Calculated properties

Zn4TeS3 (space group I-42m) by r2SCAN → theoretical density 4.66 g/cm³, formation energy with respect to competing phases 42 meV/atom, cohesive energy E_c 2.96 eV atom⁻¹
Pm-3m Ca3PN(100) on I4/mmm Sr4P2O(001) by r2SCAN+rVV10 with HSE06 band edges → barrier height for holes going from the film to the substrate 1.47 eV, barrier height for electrons going from the substrate to the film 1.19 eV
interface of In0.5Al0.0625Ga0.4375As with InxAl1−xP (x = 0.5625), pseudomorphic on InP(001) by HSE06+SOC → barrier height for holes going from the first layer to the second layer 0.476 eV, calculated E_g(first layer) 0.742 eV
tetragonal CoGa3(001) on top of cubic SrS(100) by r2SCAN+rVV10 → shortest interfacial contact distance 2.36 Å, interface dipole 1.37 eV
tetragonal Ba2ZrS4(101) on top of rhombohedral GeSb2Te4(0001) by r2SCAN+rVV10 → ideal work of separation (W_sep) 0.299 J/m², shortest interfacial contact distance 3.32 Å, interface dipole -0.611 eV
hexagonal MoS2(0001) on top of tetragonal Si3Ge(112) [diamond structure (110)] by r2SCAN+rVV10 → ideal work of separation (W_sep) 0.292 J/m², shortest interfacial contact distance 3.14 Å, interface dipole 0.168 eV
Tl7Ca2Cd12Te9F17 (space group P-4m2, no. 115) by r2SCAN+rVV10 → volume per atom 23.6 Å³ per atom
In0.4375Ga0.5625P/ZnSe on GaAs(110) by HSE06+SOC → barrier height for holes going from the first layer to the second layer 0.466 eV, calculated E_g(first layer) 1.94 eV, calculated E_g(second layer) 2.32 eV
trigonal MgBr2(0001) on top of cubic BeSe(110) by r2SCAN+rVV10 → ideal work of separation (W_sep) 0.162 J/m², shortest interfacial contact distance 3.59 Å, interface dipole -0.0342 eV
hexagonal Tm(10-11) on top of cubic CaF2(111) by r2SCAN+rVV10 with HSE06 band edges (remark: this method failed a lab check: a barrier's change between two metals on one substrate; 4f levels left out) → electron Schottky barrier 1.73 eV, hole Schottky barrier 7.77 eV
cubic BaO(100) on top of cubic GaAs(110) by r2SCAN+rVV10 → ideal work of separation (W_sep) 0.331 J/m², shortest interfacial contact distance 3.40 Å, interface dipole -0.763 eV
tetragonal In(101) on top of hexagonal CdSe(0001)A by r2SCAN+rVV10 (remark: this method failed a lab check: work of separation) → ideal work of separation (W_sep) 0.536 J/m²
P63mc ZnO(11-20) on I41/amd TiO2(101), fit 2 by r2SCAN+rVV10 → ideal work of separation (W_sep) 0.848 J/m², shortest interfacial contact distance 1.94 Å, interface dipole -0.0260 eV
Fm-3m Li2O(111) on Immm RbO(013) by r2SCAN+rVV10 with HSE06 band edges → barrier height for holes going from the film to the substrate -2.81 eV, barrier height for electrons going from the substrate to the film 0.354 eV
cubic Au(100) on top of tetragonal GeO2(100) by r2SCAN+rVV10 with HSE06 band edges (remark: this method failed a lab check: a barrier's change between two metals on one substrate) → electron Schottky barrier -0.220 eV, hole Schottky barrier 3.97 eV
Hf3TaN (space group Pm-3m) by r2SCAN → volume per atom 17.5 Å³ per atom
Fm-3m LiCl(100) on Ia-3 Y2O3(110) by r2SCAN+rVV10 with HSE06 band edges → barrier height for holes going from the film to the substrate -1.01 eV, barrier height for electrons going from the substrate to the film 1.21 eV
monoclinic TiO(20-1) on top of cubic CdSe(110) by r2SCAN+rVV10 (remark: this method failed a lab check: work of separation) → ideal work of separation (W_sep) 1.41 J/m²
P2/c ScTaO4(110) on Pa-3 MgSe2(110) by r2SCAN+rVV10 → ideal work of separation (W_sep) 0.839 J/m², shortest interfacial contact distance 2.02 Å, interface dipole -0.438 eV
Fe6Si2N (space group I4/mmm) by r2SCAN → theoretical density 6.85 g/cm³, formation energy with respect to competing phases 280 meV/atom, cohesive energy E_c 4.78 eV atom⁻¹, DOS at E_F 0.61 per eV per atom
cubic Co2MnSi(111) on top of hexagonal ZnS(0001)A [4H polytype] by r2SCAN+rVV10 → shortest interfacial contact distance 2.28 Å, interface dipole -0.384 eV
interface of Sr0.5Pb0.5Hf0.5Sn0.5O3 with SrHfxTi1−xO3 (x = 0.5), pseudomorphic on Sr0.5Pb0.5Hf0.5Sn0.5O3(001) by a dielectric-dependent hybrid+SOC (remark: this method failed a lab check: barrier for electrons) → barrier height for electrons going from the first layer to the second layer -0.650 eV
Y3Ge5 on BeTe(001) by r2SCAN → interfacial energy -0.760 J/m²
Li3Ga3Te2S4 (space group I-42d, no. 122) by DD-r2SCANH with spin-orbit coupling → calculated VBM–CBM gap 3.68 eV